Calculated properties

| Formula | Symmetry | System | Theory | Remark | Result |
|---|---|---|---|---|---|
| PbSnZn2Te4 | P3m1 | - | PBEsol | - | optical transition energy (median) 3.120 eV |
| 4H-tin disulfide | - | at 8 GPa | rev-vdW-DF2 | - | optical transition energy (median) 4.564 eV |
| yavapaiite-type SrGeP2O8 | C2/m | +2.4% biaxial (001) strain at constant perpendicular cell length | r2SCAN | - | optical transition energy (median) 12.70 eV; strain energy 10.86 meV per atom; average in-plane stress (tensile positive) 6.221 GPa |
| AlBiO3 | C2/m | - | r2SCAN | - | optical transition energy (median) 6.946 eV |
| S4 Se1 Ti1 | P2/m | -3.6% (100) biaxial strain | r²SCAN+D3(BJ) | - | optical transition energy (median) 2.582 eV; strain energy 31.45 meV per atom; average in-plane stress (tensile positive) -7.146 GPa |
| NaCuSe | Cmme | +2% biaxial strain in the (001) plane | PBEsol | - | optical transition energy (median) 4.490 eV; strain energy 1.427 meV per atom; average in-plane stress (tensile positive) 0.478 GPa |
| Hg3 Mg1 Se2 Te2 | Cmm2 | - | mBJ | - | optical transition energy (median) 3.781 eV |
| Bi1 Mg1 N4 Sb1 Zn1 | Pc | +2% biaxial (001) strain at constant perpendicular cell length | r2SCAN | - | optical transition energy (median) 4.616 eV; strain energy 8.352 meV per atom; average in-plane stress (tensile positive) 4.572 GPa |
| Al3 B3 N3 P2 Sb1 | P31m | +0.75% (0001) biaxial strain | r2SCAN | - | optical transition energy (median) 5.818 eV; strain energy 1.676 meV per atom; average in-plane stress (tensile positive) 3.005 GPa |
| H6 Ir1 Rb3 | Fm-3m | at 3 GPa | HSE06+BSE | - | optical transition energy (median) 7.326 eV |
| Cd1 Ge1 O8 Zn5 | Immm | - | PBEsol | - | optical transition energy (median) 7.545 eV |
| Cs1 In1 Se1 | P4/nmm | - | AM05 | - | optical transition energy (median) 3.197 eV |
| calcium hafnium sulfide | R-3 | - | PBEsol | - | optical transition energy (median) 4.920 eV |
| MoS2 | P-6m2 | - | HSE06+BSE | - | optical transition energy (median) 3.934 eV |
| Hf1 S2 Se4 Zr2 | P3m1 | +1.5% biaxial (0001) strain at constant perpendicular cell length | r²SCAN+rVV10 | - | optical transition energy (median) 3.882 eV; strain energy 5.022 meV per atom; average in-plane stress (tensile positive) 2.204 GPa |
| Al1 Cl6 In1 | C2 | under uniaxial strain of +1% in the [100] direction | r²SCAN+D3(BJ) | - | optical transition energy (median) 10.08 eV; strain energy 0.265 meV per atom; uniaxial stress σ (positive in tension) 0.480 GPa |
| perovskite MgGeO3 | Pnma | - | r2SCAN | - | optical transition energy (median) 11.37 eV |
| Al3 As3 In1 P1 | Amm2 | [100]–[001] shear strain: +4.5% | PBEsol | - | optical transition energy (median) 4.114 eV; strain energy 6.988 meV per atom; τ 2.121 GPa |
| Ge1 O4 Si1 | I-4 | - | PBEsol | - | optical transition energy (median) 10.89 eV |
| kesterite copper zinc germanium sulfide | - | - | PBEsol | - | optical transition energy (median) 3.968 eV |
| orthorhombic barium metasilicate | - | - | r²SCAN-L | - | optical transition energy (median) 11.19 eV |
| Ca2 Cd1 Se4 Zn1 | Pmm2 | - | r2SCAN | - | optical transition energy (median) 5.619 eV; relative energy vs. I-42m ordering 6.190 meV per atom |
| carbon dioxide | R-3m | at 1.5 GPa | DD-PBE0 | doubtful: the result may have an error that comes from the set-up or the analysis | optical transition energy (median) 16.14 eV |
| C6 Ge1 Si3 | Cm | - | r2SCAN | - | optical transition energy (median) 7.402 eV |